Computed values

SnGeO3 (R-3) | DFT (r2SCAN) | clamped-ion permittivity ε∞ computed with the r2SCAN functional 4.50
antiperovskite lithium oxychloride | DFT (r2SCAN) | clamped-ion permittivity ε∞ computed with the r2SCAN functional 2.98
scheelite-type cesium pertechnetate (I4₁/a, tetragonal) | DFT (r2SCAN) | clamped-ion permittivity ε∞ computed with the r2SCAN functional 2.61
matlockite-type lead fluorobromide | DFT (r2SCAN) | clamped-ion permittivity ε∞ computed with the r2SCAN functional 4.92
hexagonal Cs₃Sc₂Br₉ (P6₃/mmc, hexagonal) | DFT (r2SCAN) | clamped-ion permittivity ε∞ computed with the r2SCAN functional 3.25
monoclinic BiSbBr₄Cl₂ (C2, monoclinic) | DFT (r2SCAN) | clamped-ion permittivity ε∞ computed with the r2SCAN functional 4.47
monoclinic PdAu₂TiO₆ (C2/m, monoclinic) | DFT (r2SCAN) | clamped-ion permittivity ε∞ computed with the r2SCAN functional 6.81
tetragonal bismuth oxychloride (P4/nmm, tetragonal) | DFT (r2SCAN) | clamped-ion permittivity ε∞ computed with the r2SCAN functional 5.54